First-principles data

With DFT-r2SCAN, we obtain for the (110) surface of Ta3Nb2 in I4/mmm a surface energy of 2.41 J/m².
With r²SCAN+U, we obtain for Li4Ni3Mn(PO4)4 in No. 6 a volume of 10.1 Å³ per atom.
With DFT-r2SCAN, we obtain for TlGaSe2 in No. 140 an energy of formation of -0.68 eV per atom.
With Boltzmann equation in the hybrid HSE06, we obtain for BeTe in No. 216 (temperature: 300) a mean lattice thermal conductivity at 300 K by the Boltzmann equation in HSE06 of 87.22 W/(m K), a lattice thermal conductivity in its worst direction at 300 K by the Boltzmann equation in HSE06 of 87.22 W/(m K), a ratio of the best direction's lattice thermal conductivity to the worst's at 300 K by the Boltzmann equation in HSE06 of 1.00, a mean width of the phonons, as a share of their frequency, at 300 K by the Boltzmann equation in HSE06 of 0.18 % and a share of the lattice thermal conductivity that is tunnelling between modes at 300 K by the Boltzmann equation in HSE06 of 0.24 %.
With DFT-r2SCAN, we obtain for a (100)-oriented Sc3TaRu4 surface in No. 139 a work function of 4.12 eV.
With Boltzmann equation in the hybrid HSE06, we obtain for Na2SO3 in No. 147 (temperature: 300) a mean width of the phonons, as a share of their frequency, at 300 K by the Boltzmann equation in HSE06 of 10.87 %.
Calculations on ordered AlAs0.5P0.5 in No. 160 with DFT-r2SCAN yield a volume of 21.7 Å³ per atom.
With DFT-r2SCAN, we obtain for YRhGa3Ge in No. 107 a shear modulus of 45 GPa and a Young's modulus of 116 GPa.
With rev-vdW-DF2, we obtain for GaAsSe in Pnma a volume of 24.8 Å³ per atom.
With r²SCAN+rVV10, we obtain for La4Sb2Te in I4/mmm a width of the hyperbolic range of photon energy of 0.00 eV, a chroma C* of 2, a lightness L* of 65, a redness a* of 0.00, a yellowness b* of 2 and a least plasma energy over polarisations of 1.36 eV.
Calculations on a (010)-oriented BeAl2SiN4 surface in No. 7 with r²SCAN+rVV10 yield a surface energy of 2.08 J/m².
With phonons at Γ and the response to a field (r²SCAN+D4), we obtain for alpha-Bi2Te3 a static permittivity, as AMSET was given it of 73.4 and a polar phonon's effective energy of 16 meV.
With DFT-r2SCAN, we obtain for Ti8C2N3 in No. 166 (spin-orbit: if heavy) a logarithmic mean energy of the phonons that couple of 33.2 meV and a product of λ and the phonons' mean square energy in r2SCAN, with any correction for spin-orbit coupling of 541 meV².
With DFT-r2SCAN, we obtain for a (210)-oriented InNbO3 surface in No. 227 a surface energy of 0.58 J/m².
Calculations on Sr4N2Cl5 in No. 71 with vdW-DF3-opt2 yield a volume of 24.2 Å³ per atom.
Calculations on HfZr3C2 in P-3m1 with DFT-r2SCAN yield a root-mean-square Fermi velocity of 3.13 10⁵ m/s, a plasma frequency along a of 3.10 eV, a plasma frequency along b of 3.10 eV and a plasma frequency along c of 2.03 eV.
Calculations on GaAlN2 in Pna21 (temperature: 300) with DFT-r2SCAN yield a lattice thermal conductivity along c at 300 K by the Boltzmann equation in r2SCAN of 111.89 W/(m K).
With r²SCAN+rVV10, we obtain for CuCd2AlSe2S2 in No. 8 a shear modulus of 15 GPa and a Young's modulus of 40 GPa.
With phonons alone in PBEsol, at 300 K, we obtain for ScRh6SiP3 in No. 174 a mean free path of electrons at 300 K of 2.5 nm.
With DFT-r2SCAN, we obtain for CaAu4Al2 in No. 139 a spin polarisation of the current, negative for the minority spin of 0.00 %, a lowest plasma frequency of any direction of 4.97 eV, a highest plasma frequency of any direction of 5.94 eV, a resistivity times mean free path of 14.3 10⁻¹⁶ Ω m², a resistivity times mean free path, along the best axis of 12.8 10⁻¹⁶ Ω m² and a resistivity times mean free path, along the worst axis of 18.7 10⁻¹⁶ Ω m².
With DFT-r2SCAN, we obtain for ReBe2 in No. 194 a shear modulus of 192 GPa and a Young's modulus of 460 GPa.
With r²SCAN+U+rVV10, we obtain for Ra2CuO2Cl in R-3m an energy of formation of -2.27 eV per atom.
Calculations on FeV2O6 in C2/c with r²SCAN+U yield a free path beyond which half of the heat is carried at 300 K by the Boltzmann equation in r2SCAN+U of 4.2 nm and a share of the heat-carrying phonons' scattering that is by four-phonon collisions at 300 K by the Boltzmann equation in r2SCAN+U of 21.8 %.
Calculations on BaSe2S in P-421m with DFT-r2SCAN yield a lattice thermal conductivity in its best direction at 300 K by the Boltzmann equation in r2SCAN of 1.12 W/(m K).
With DFT-r2SCAN, we obtain for a (151)-oriented Cr2B3 surface in No. 63 a surface energy of 2.53 J/m².
Calculations on a (11-2)-oriented Fe13Ge2 surface in No. 2 with DFT-r2SCAN yield a work function of 4.69 eV.
Calculations on Tb2PtAl4Ge2 in No. 139 with phonons alone in r²SCAN, at 300 K yield a mean free path of electrons at 300 K in r2SCAN of 6.8 nm.
With DFT-r2SCAN, we obtain for AlTi2O5 in No. 63 (no spin) an energy of formation of -3.24 eV per atom.
Calculations on SrCa3Cu in No. 11 with linear response in r²SCAN yield an electron-phonon coupling λ of 0.18.
With a model fitted to full electron-phonon transport (PBEsol, on bands fitted to HSE06's), we obtain for BaCdO2 in No. 62 a best power factor with electrons, as a mean over directions, by a model fitted to full matrix elements of 2.6 μW/(cm K²).
With Boltzmann transport with scattering in proportion to the density of states (r²SCAN's bands fitted to HSE06's, with spin-orbit coupling), we obtain for Cd2ZnTe3 in No. 9 (temperature: 900, bands: hse06, doping: 19) a Seebeck coefficient with 10¹⁹ electrons per cm³ at 900 K, with scattering in proportion to the density of states of -114 μV/K and a Seebeck coefficient with 10¹⁹ holes per cm³ at 900 K, with scattering in proportion to the density of states of 355 μV/K.
With DFT-r2SCAN, we obtain for a (112)-oriented HfCoGe surface in No. 62 a work function of 4.33 eV.